HSE06 on r²SCAN geometries predicts that an O atom (bonded to 4 In; 2.99 Å from the defect) at interstitial H (charge +1; as a hydroxyl; nearest metals In at 2.7 Å, In at 2.7 Å, In at 2.8 Å, Ga at 3.0 Å and Ga at 3.4 Å) in amorphous In-Ga oxide (In:Ga = 1:1) (remark: such values missed their lab check; a learned potential made the glass) has a ¹⁷O QCC (C_Q) of 1.81 MHz. r2SCAN meta-GGA predicts that an O atom (bonded to 2 In and 1 Ga; 3.01 Å from the defect) at interstitial H (charge -1; as H on metal; nearest metals In at 1.9 Å, In at 1.9 Å, Ga at 2.6 Å, In at 3.2 Å and Ga at 3.3 Å) in amorphous indium-gallium oxide (2:1 In:Ga) (remark: such values missed their lab check; a learned potential made the glass; usually not the lowest form at this charge; includes a lasting rearrangement of the glass) has a ¹⁷O QCC (C_Q) of 5.31 MHz and an electric-field-gradient (EFG) asymmetry η of 0.11. HSE06 on r²SCAN geometries gives an O atom (bonded to 1 In and 2 Zn; 3.28 Å from the defect) at an O vacancy with one H 3.2 Å away (charge -1; as H on metal; the missing O was bonded to 4 Zn; the metals nearest to the vacant site are Zn at 1.5 Å, Zn at 1.6 Å, Zn at 2.0 Å, Zn at 2.7 Å and Zn at 3.2 Å) in amorphous indium-zinc oxide (1:3 In:Zn) (remark: such values missed their lab check; a learned potential made the glass; it may ionize in a larger cell; metals trap two of the electrons, and in HSE06 such forms are almost never as stable as charge +1) a ¹⁷O QCC (C_Q) of 5.67 MHz. HSE06 on r²SCAN geometries predicts that an O atom (bonded to 3 In and 1 Ga at 1.98 to 2.18 Å) in amorphous indium-gallium oxide (3:1 In:Ga) (pristine structure from quench run 8) (remark: such values missed their lab check; a learned potential made the glass) has a ¹⁷O QCC (C_Q) of -1.05 MHz. LAK on r²SCAN geometries gives an O atom (bonded to 2 In and 2 Zn; 3.86 Å from the defect) at an O vacancy (charge 0; the missing O was bonded to 2 In and 2 Zn; nearest metals Zn at 1.7 Å, In at 2.1 Å, In at 2.1 Å, Zn at 2.7 Å and Zn at 3.3 Å) in amorphous indium-zinc oxide (1:2 In:Zn) (remark: such values missed their lab check; a learned potential made the glass; it may ionize in a larger cell) a ¹⁷O QCC (C_Q) of 1.45 MHz. LAK on r²SCAN geometries predicts that an O atom (bonded to 3 In and 1 Ga; to 2 In and 1 Ga without the defect; 3.66 Å from the defect) at two interstitial H from a split H2 (charge 0; as one H on metal and a hydroxyl; the metals nearest to either H are Zn at 1.6 Å, Zn at 1.9 Å, Ga at 2.3 Å, Zn at 2.5 Å and In at 2.7 Å) in a-In–Ga–Zn–O with cation ratio In:Ga:Zn = 3:1:2 (remark: such values missed their lab check; a learned potential made the glass; includes a lasting rearrangement of the glass; the sign means little, as η is near 1) has a ¹⁷O QCC (C_Q) of -2.49 MHz. r2SCAN meta-GGA gives an O atom (bonded to 3 In and 1 Ga at 2.00 to 2.34 Å) in a-In–Ga–Zn–O with cation ratio In:Ga:Zn = 10:1:1 (pristine structure from quench run 6) (remark: such values missed their lab check; a learned potential made the glass) a ¹⁷O QCC (C_Q) of -2.71 MHz and an electric-field-gradient (EFG) asymmetry η of 0.80. HSE06 on r²SCAN geometries gives an O atom (neighbours Zn at 1.93 Å (which has 4 O), Zn at 1.96 Å (4 O), Ga at 2.00 Å (5 O), Ga at 2.08 Å (5 O); 2.51 Å from the defect) at interstitial H (charge -1; as H on metal; nearest metals Ga at 1.6 Å, Zn at 2.3 Å, Zn at 2.4 Å, Ga at 2.7 Å and Zn at 3.1 Å) in a-In–Ga–Zn–O with cation ratio In:Ga:Zn = 1:3:2 (remark: such values missed their lab check; a learned potential made the glass; usually not the lowest form at this charge) a ¹⁷O QCC (C_Q) of 2.28 MHz and an electric-field-gradient (EFG) asymmetry η of 0.79.